First-principles data

[r²SCAN] Ta3Nb4Pd in Pmmm: average Bader charge of Ta = -0.04 e, average Bader charge of Nb = 0.34 e, average Bader charge of Pd = -1.24 e
[r²SCAN] V₂FePd₅ in Pbam, No. 55: magnetization = 0.071 T, spin polarization of the density of states at the Fermi level = 75 %
[r²SCAN] Rh₃IrPt₂ in P4/mmm, No. 123: Rh 4d projected DOS at the Fermi level (states/eV per Rh atom) = 1.27, Ir 5d projected DOS at the Fermi level (states/eV per Ir atom) = 0.99, Pt 5d projected DOS at the Fermi level (states/eV per Pt atom) = 0.89
[r²SCAN] Ti₃NiIr₂In₂Al in Amm2, No. 38: n(In 5s) per atom summed over filled states = 1.1, barycentre of the filled part of the In 5s band referenced to the Fermi energy = -6.58 eV, n(In 5p) per atom summed over filled states = 2.5, barycentre of the filled part of the In 5p band referenced to the Fermi energy = -3.44 eV, n(Al 3p) per atom summed over filled states = 2.4, barycentre of the filled part of the Al 3p band referenced to the Fermi energy = -3.57 eV
[r²SCAN] Zr₈In in I4/mmm, No. 139: bulk modulus = 94 GPa
[r²SCAN] Sc₆Ag₅Al in Cmmm, No. 65: bare conduction-electron plasma energy Ep = 3.44 eV, lowest bare plasma energy over all polarisations = 3.16 eV, lowest plasmon energy = 11.49 eV, plasmonic figure of merit −ε′/ε″ at 633 nm = 0.19, total solar absorptance of an opaque surface = 44 %, fraction of daylight transmitted by a 10-nm-thick film = 43 %
[r2SCAN+rVV10] Ag2Mg3Br8 in C2/m: energy separation between the two highest valence bands = 0.00 eV
[r²SCAN] BaSrBr₂F₂ in P4mm, No. 99: average Bader volume of Ba = 23.9 Å³, average Bader volume of Sr = 18.1 Å³, average Bader volume of Br = 35.8 Å³, average Bader volume of F = 14.3 Å³
[r²SCAN] YSc₂B₆ in P6/mmm, No. 191: reflectivity for light of wavelength 450 nm = 39 %, reflectivity for light of wavelength 550 nm = 37 %, reflectivity for light of wavelength 633 nm = 36 %, reflectivity for light of wavelength 650 nm = 35 %
[HSE] Na₂FeAlSi₄O₁₂ in C2, No. 5: calculated band gap = 4.3 eV
[HSE] yttrium sulfide (Y₂S₃) in C2/c, No. 15: calculated Eg^dir = 2.71 eV, calculated SOC-corrected band gap = 2.66 eV; vs experiment: Y2S3 (monoclinic, P21/m): band gap 2.58 eV
[r2SCAN+rVV10] Y₄PTe₂Se in P2/m, No. 10: barycentre of the filled part of the Te 5p band referenced to the Fermi energy = -4.10 eV, n(Se 4p) per atom summed over filled states = 4.6, barycentre of the filled part of the Se 4p band referenced to the Fermi energy = -5.19 eV
[r2SCAN+rVV10] C₅H₆O₇U in P2₁, No. 4: formation energy = -1.2 eV per atom
[r²SCAN] La8AgIn2 in Immm: Fermi-level density of states = 1.07 per eV per atom
[r²SCAN] La₂IrCu in P4/mmm, No. 123: n(La 5d) per atom summed over filled states = 2.2, barycentre of the filled part of the La 5d band referenced to the Fermi energy = -2.54 eV, n(La 4f) per atom summed over filled states = 0.2, barycentre of the filled part of the La 4f band referenced to the Fermi energy = -1.94 eV, n(Ir 5d) per atom summed over filled states = 8.0, barycentre of the filled part of the Ir 5d band referenced to the Fermi energy = -2.40 eV
[r2SCAN+rVV10] RbEuAsS₃ in P2₁/c, No. 14: mean energy of the filled arsenic 4s states measured from the valence band edge = -12.31 eV, n(As 4p) per atom summed over filled states = 2.8, n(S 3p) per atom summed over filled states = 4.7, mean energy of the filled sulfur 3p states measured from the valence band edge = -4.00 eV
[r²SCAN] Sr2AgAu3As4 in P-4m2: worst-axis ρ0λ = 44.7 ×10⁻¹⁶ Ω m²
[r2SCAN+rVV10] Ac₃N₃Br in R-3, No. 148: formation energy = -1.5 eV per atom
[r²SCAN] CaRhIn in P-62m, No. 189: ε1 at 633 nm = -6.7, optical dielectric constant (imaginary part, 633 nm) = 20
[r²SCAN] Cs2AgMg2F7 in I4/mmm: energy above the ground-state hull = 30 meV per atom, atomisation energy per atom = 4.24 eV per atom, calculated density = 4.92 g/cm3
[r2SCAN+U] Ba5Co4MnO14 in P21: n(O 2p) per atom summed over filled states = 5.1, mean energy of the filled oxygen 2p states measured from the valence band edge = -2.80 eV
[r²SCAN] Tb₃Pd₇P₄ in C2/m, No. 12: CIE 1976 lightness = 71, a* (CIELAB colour) = 1, CIE b* = -1, chroma C* = 1
[r²SCAN] Hf₂FeSi₂ in C2/m, No. 12: elastic stiffness C44 = 116 GPa, elastic stiffness C55 = 105 GPa, elastic stiffness C66 = 122 GPa, elastic stiffness C15 = -10.0 GPa, elastic stiffness C25 = 8.9 GPa, elastic stiffness C35 = 7.0 GPa
[r2SCAN+rVV10 shifted to the HSE06 gap] ScGa₂Br₅ in C2/c, No. 15: refractive index n (λ → ∞) = 2.24, high-frequency dielectric constant = 5.00, index of refraction n for 589 nm light = 2.38, long-wavelength birefringence = 0.051, Δn at 589 nm = 0.076, Abbe number Vd = 11